DFT results

Q: What does r²SCAN+rVV10 give for bis(ethylcyclopentadienyl)ruthenium adsorbed on a full inhibitor layer of diethyl disulfide (bound by Et2S2 → 2 C2H5S*; 2.8 per nm²) on bare TiN(100) (1.78 nm² cell) (remark: not checked against measurements; its electronic state is in doubt)?
A: The molecular adsorption energy (negative if bound) is -0.66 eV.

Task: estimate the optB88-vdW//r²SCAN+rVV10 result for RuO4 adsorbed on bare Cu(110) (1.08 nm² cell) (remark: not checked against measurements).
Answer: molecular adsorption energy (negative if bound) -3.51 eV

Q: What does rev-vdW-DF2//r²SCAN+rVV10 give for tris(acetylacetonato)ruthenium adsorbed on a full inhibitor layer of (dimethylamino)trimethylsilane (bound by SiMe3(NMe2) → SiC5H14N* + ½ H2; 1.9 per nm²), less one molecule per cell, on clean (0001) surface of ruthenium (1.57 nm² cell) (remark: not checked against measurements)?
A: The molecular adsorption energy (negative if bound) is -0.74 eV.

Task: estimate the r²SCAN+rVV10 result for MoCl5 adsorbed on a full inhibitor layer of ethanol (bound by EtOH + OH* → C2H5O* + H2O; 3.4 per nm²), less one molecule per cell, on a-WO₃ with 4.1 OH/nm² (W native oxide model) (1.46 nm² cell) (remark: not checked against measurements; one patch of a glass that a learned potential made).
Answer: molecular adsorption energy (negative if bound) -1.06 eV

Q: What does ωB97M-V//r²SCAN+rVV10 give for HfCl4 adsorbed on a full inhibitor layer of (dimethylamino)dimethyl(3,3,3-trifluoropropyl)silane (bound by SiMe2(C2H4CF3)(NMe2) + H* → SiC5H10F3* + C2H7N; 2.1 per nm²), less one molecule per cell, on a-SiO₂ with a surface OH coverage of 4.1 per nm² (1.45 nm² cell) (remark: not checked against measurements; one patch of a glass that a learned potential made; the slab has a lower form)?
A: The molecular adsorption energy (negative if bound) is -1.01 eV.

Task: estimate the rev-vdW-DF2//r²SCAN+rVV10 result for (dimethylamino)trimethylsilane adsorbed on theta-TaN(0001), NH-terminated, with NH filling all sites of the next N layer (0.89 nm² cell) (remark: not checked against measurements; a structure isn't fully relaxed; its electronic state is in doubt).
Answer: molecular adsorption energy (negative if bound) -0.58 eV

Q: What does optB88-vdW//r²SCAN+rVV10 give for tris(methylcyclopentadienyl)yttrium adsorbed on a full inhibitor layer of (dimethylamino)trimethylsilane (bound by SiMe3(NMe2) → SiC5H14N* + ½ H2; 2.0 per nm²) on clean (110) surface of tungsten (1.48 nm² cell) (remark: not checked against measurements)?
A: The molecular adsorption energy (negative if bound) is -0.99 eV.

Q: What does optB88-vdW//r²SCAN+rVV10 give for bis(ethylcyclopentadienyl)ruthenium adsorbed on a full inhibitor layer of butanethiol (bound by BuSH → C4H9S* + ½ H2; 6.5 per nm²), less one molecule per cell, on NiAl (110), bare (0.92 nm² cell) (remark: not checked against measurements; the reference layer relaxed to a lower form)?
A: The molecular adsorption energy (negative if bound) is -1.04 eV.

Task: estimate the optB88-vdW//r²SCAN+rVV10 result for MoO2Cl2 adsorbed on a full inhibitor layer of butylphosphonic acid (bound by BuPO3H2 → PC4H10O3* + H*; 2.8 per nm²) on model of the native oxide film on cobalt, wurtzite CoO(0001) with bridging OH at a surface density of 5.7 nm⁻² (1.40 nm² cell) (remark: not checked against measurements; includes a rearrangement of the surface; this method nearly closes the oxide's gap).
Answer: molecular adsorption energy (negative if bound) -1.24 eV

Q: What does optB88-vdW//r²SCAN+rVV10 give for methoxo(methyl)bis(methylcyclopentadienyl)hafnium adsorbed on amorphous HfO2 with 6.7 F per nm² (1.19 nm² cell) (remark: not checked against measurements; one patch of a glass that a learned potential made; the slab has a lower form)?
A: The molecular adsorption energy (negative if bound) is -2.03 eV.

Task: estimate the HSE06-D3(BJ)//r²SCAN+rVV10 result for H2 adsorbed on O-Ru(C₅H₅)*-bearing amorphous Al₂O₃ (7.2 OH per nm²) from O-H* + Ru(C5H5)2 → O-Ru(C₅H₅)* + C5H6 (1.11 nm² cell) (remark: not checked against measurements; a bond of the adsorbed molecule is much longer than in the gas; one patch of a glass that a learned potential made; the slab has a lower form).
Answer: molecular adsorption energy (negative if bound) -0.18 eV

Task: estimate the optB88-vdW//r²SCAN+rVV10 result for MoO2Cl2 adsorbed on a full inhibitor layer of octylphosphonic acid (bound by OctPO3H2 + NH2* → PC8H18O3* + NH3; 4.3 per nm²) on amorphous Si₃N₄ with 4.3 NH₂ and 4.3 NH per 100 Å² of surface (1.16 nm² cell) (remark: not checked against measurements; one patch of a glass that a learned potential made; the slab has a lower form).
Answer: molecular adsorption energy (negative if bound) -0.48 eV

Q: What does optB88-vdW//r²SCAN+rVV10 give for tetrakis(dimethylamido)molybdenum adsorbed on disordered RuO2 layer on Ru(0001), with 3.8 OH per nm² (a model of ruthenium's native oxide) (1.57 nm² cell) (remark: not checked against measurements; includes a change of the surface's moments; includes a rearrangement of the surface; its electronic state is in doubt; one patch of a glass that a learned potential made)?
A: The molecular adsorption energy (negative if bound) is -3.50 eV.

Q: What does rev-vdW-DF2//r²SCAN+rVV10 give for MoCl5 adsorbed on a full inhibitor layer of (dimethylamino)dimethyl(3,3,3-trifluoropropyl)silane (bound by SiMe2(C2H4CF3)(NMe2) → SiC7H15NF3* + ½ H2; 2.0 per nm²) on clean (110) surface of molybdenum (1.54 nm² cell) (remark: not checked against measurements; the adsorbed precursor is ionized, so this holds only at about one per cell)?
A: The molecular adsorption energy (negative if bound) is -1.67 eV.

Task: estimate the rev-vdW-DF2//r²SCAN+rVV10 result for MoCl5 adsorbed on a full inhibitor layer of (dimethylamino)trimethylsilane (bound by SiMe3(NMe2) + H* → SiC3H9* + C2H7N; 2.3 per nm²), less one molecule per cell, on rutile SnO₂(110) with 4.7 nm⁻² terminal OH and 4.7 nm⁻² bridging OH (1.29 nm² cell) (remark: not checked against measurements; sensitive to the slab's thickness).
Answer: molecular adsorption energy (negative if bound) -1.13 eV

Task: estimate the rev-vdW-DF2//r²SCAN+rVV10 result for Mo(CO)6 adsorbed on clean NiSi(010) (Pnma setting, b the shortest axis) (1.13 nm² cell) (remark: not checked against measurements; the slab has a lower form).
Answer: molecular adsorption energy (negative if bound) -1.08 eV